Simulation summary

Within rev-vdW-DF2//r²SCAN+rVV10, the etch step (*O)2SiF2 + HF(g) + iPrOH(g) → (*O)SiF3 + *OH + CH3(CH(CH3)(OH))(g) (HF breaking the Si-O back bond, with iPrOH as the proton's relay; once the site has reacted with 1 HF) on OH-functionalized amorphous SiO2 at 4.1 OH/nm² (Si center, neighbors before reaction F (1.57 Å), F (1.58 Å), O (1.60 Å) and O (1.61 Å), scission of the 1.61 Å bond, 1.45 nm² cell) (remark: r2SCAN+rVV10 missed its lab check on barriers; one patch of a glass that a learned potential made; one site of one small amorphous model; the surface is metastable, as it has a lower form) is found to have a forward barrier from the adsorbed state of 0.65 eV and an overall Ea (max. rise from any state to a later one, incl. desorption) of 1.06 eV.

Within HSE06-D3(BJ)//r²SCAN+rVV10 with a ωB97M-V cluster correction, the reaction SiCl3* + H* → SiCl2* + HCl(g) (elimination from an adsorbed fragment; the group's Cl leaves with the other site's H, and its Si atom bonds to that site) at neighbouring atoms of two dimers in one row (Ge-SiCl3 and Ge-H) on H/Ge(001)-(2×1), H-covered everywhere but the reaction site (2.56 nm² slab cell) (remark: not checked against measurements) is found to have a ΔE‡ of 3.27 eV and an activation energy of the reverse reaction starting from the adsorbed products of 1.49 eV.

The etch step (*N)2(*NH)Si(NH2) + HF(g) → (*N)2(*NH)SiF + NH3(g) (HF replacing NH2) on a-Si3N4 (NH2 areal density = 4.3 nm⁻², NH areal density = 4.3 nm⁻²) (scission of the 1.71 Å bond at the Si with starting Si-N bonds of 1.71, 1.71, 1.81 and 1.85 Å, in-plane cell area 1.16 nm²) was studied in r²SCAN+rVV10 (remark: this method missed its lab check on barriers; a proton is already shared or passed in the adsorbed state; its edge-sharing tetrahedra may be unusually reactive; one patch of a glass that a learned potential made; one site of one small amorphous model; other bonds change too; the surface is metastable, as it has a lower form), where its forward barrier from the adsorbed state equals 1.05 eV.